crystal; case; theory; remark; result
gaseous ZrCl(OH)3; name: chlorotrihydroxozirconium; B2GP-PLYP-D3(BJ)//ωB97X-D3(BJ); "not checked against measurements; the ion is at best metastable"; negative-ion vertical detachment energy 1.44 eV
bare Mo(110); "surface Mo atom (bonded to H and 10 Mo, and to C of the adsorbate; level with the adsorbate-free surface's top heavy atom) beside intact adsorbed C2H4, coverage 0.89 per nm²"; r2SCAN on r2SCAN+rVV10 geometries; at best metastable, as a reacted form is lower; "Bader effective charge of molybdenum in the ground state 0.13 e; final-state Bader charge of Mo, including the core-hole charge -0.31 e"